With r2SCAN + a Boltzmann size-effect model, we obtain for CaCu4In (F-43m) ((111) top surface, current along [10-1], single crystal with fully diffuse surfaces) (remark: not checked against measurements; its bulk resistivity comes from a calculation that missed its lab check) a film resistivity ρ at t = 5 nm, T = 295 K of 27.2 micro-ohm cm, a film resistivity ρ at t = 10 nm, T = 295 K of 20.6 micro-ohm cm and a film resistivity ρ at t = 20 nm, T = 295 K of 17.3 micro-ohm cm.

Calculations on Heusler AlScAu$_{2}$ (grain-boundary-free, perfectly rough surfaces (p = 0), orientationally averaged) with RPBE + a Boltzmann size-effect model (remark: not checked against measurements; its bulk resistivity comes from a calculation that missed its lab check; the phonons aren't converged; the lattice has imaginary phonons at 295 K in one or more functionals) yield a film resistivity ρ at t = 5 nm, T = 295 K of 44.3 micro-ohm cm, a film resistivity ρ at t = 10 nm, T = 295 K of 38.5 micro-ohm cm, a film resistivity ρ at t = 20 nm, T = 295 K of 35.8 micro-ohm cm and a film resistivity ρ at t = 50 nm, T = 295 K of 34.3 micro-ohm cm.

Calculations on L12 Rh$_{3}$Sc ((111) surface orientation, in-plane transport direction orthogonal to [10$\bar{1}$], no grain boundaries, purely diffuse surface scattering) with r2SCAN + a Boltzmann size-effect model (remark: not checked against measurements; its bulk resistivity comes from a calculation that missed its lab check) yield a film resistivity ρ at t = 5 nm, T = 295 K of 21.5 micro-ohm cm, a film resistivity ρ at t = 10 nm, T = 295 K of 17.9 micro-ohm cm and a film resistivity ρ at t = 20 nm, T = 295 K of 15.9 micro-ohm cm.

With r2SCAN + a Boltzmann size-effect model, we obtain for Ni$_{2}$LaSi (R$\bar{3}$m, rhombohedral) ((10$\bar{1}$1) single crystal, transport along [$\bar{1}$2$\bar{1}$0], fully diffuse surface scattering (p = 0)) (remark: not checked against measurements; its bulk resistivity comes from a calculation that missed its lab check) a film resistivity ρ at t = 5 nm, T = 295 K of 23.7 micro-ohm cm, a film resistivity ρ at t = 10 nm, T = 295 K of 17.9 micro-ohm cm and a film resistivity ρ at t = 20 nm, T = 295 K of 14.9 micro-ohm cm.

With r2SCAN + a Boltzmann size-effect model, we obtain for half-Heusler ZnNiSb ((001) single crystal, transport along [110], fully diffuse surface scattering (p = 0)) (remark: not checked against measurements; its bulk resistivity comes from a calculation that missed its lab check) a film resistivity ρ at t = 5 nm, T = 295 K of 16.3 micro-ohm cm, a film resistivity ρ at t = 10 nm, T = 295 K of 12.3 micro-ohm cm and a film resistivity ρ at t = 20 nm, T = 295 K of 10.0 micro-ohm cm.

Calculations on hcp calcium metal ((11$\bar{2}$0) single crystal, transport along [0001], fully diffuse surface scattering (p = 0)) with r2SCAN + a Boltzmann size-effect model yield a film resistivity ρ at t = 5 nm, T = 295 K of 17.1 micro-ohm cm, a film resistivity ρ at t = 10 nm, T = 295 K of 12.3 micro-ohm cm and a film resistivity ρ at t = 20 nm, T = 295 K of 9.65 micro-ohm cm.

Calculations on Ga$_{2}$InAu$_{2}$ (P6$_{3}$/mmc, hexagonal) (grain-boundary-free, perfectly rough surfaces (p = 0), orientationally averaged) with RPBE + a Boltzmann size-effect model (remark: not checked against measurements; its bulk resistivity comes from a calculation that missed its lab check) yield a film resistivity ρ at t = 5 nm, T = 295 K of 31.7 micro-ohm cm, a film resistivity ρ at t = 10 nm, T = 295 K of 25.5 micro-ohm cm, a film resistivity ρ at t = 20 nm, T = 295 K of 22.3 micro-ohm cm and a film resistivity ρ at t = 50 nm, T = 295 K of 20.5 micro-ohm cm.

With r2SCAN + a Boltzmann size-effect model, we obtain for Ti$_{3}$B$_{4}$ (Immm, orthorhombic) ((010) single crystal, transport along [100], fully diffuse surface scattering (p = 0)) (remark: not checked against measurements; its bulk resistivity comes from a calculation that missed its lab check) a film resistivity ρ at t = 5 nm, T = 295 K of 14.0 micro-ohm cm, a film resistivity ρ at t = 10 nm, T = 295 K of 11.2 micro-ohm cm and a film resistivity ρ at t = 20 nm, T = 295 K of 9.67 micro-ohm cm.